Th2BiN2 in I4/mmm, external pressure of 4 GPa by PBEsol → density of states within about 0.2 eV of the Fermi level 0.188 states/eV per atom
ordered Sn0.5Si0.25Ge0.25O2 in Pmmm by rigid-ion Morse (force field) → volume 10.4 Å³/atom
Ga4N2PAs in I-42m by LAK → calculated band gap 0.00 eV
6H-SiC in P63mc, +1% biaxial strain in the (0001) plane by PBEsol+D3(BJ) → mean electron effective mass 0.45 m_e; vs observed: unstrained SiC (6H, P63mc): electron mass = 0.61 m_e
ordered In0.5Al0.5P0.5Sb0.5 in P3m1 by LDA → formation energy -0.21 eV/atom
ordered SrZr0.5Ti0.5O3 in P4/mmm, P4/mmm atomic arrangement with 67% mixed pairs by PBEsol → density 5.272 g/cm³, mean distance to the nearest neighbour 2.140 Å
C15 Laves phase TaV2 by r2SCAN (remark: without LO-TO splitting) → highest zone-center phonon frequency 357 cm-1
PbFe2TiO6 in R3, keeping the PbFe2SnO6 lattice by HSE03 → net magnetic moment 0.00 μB/atom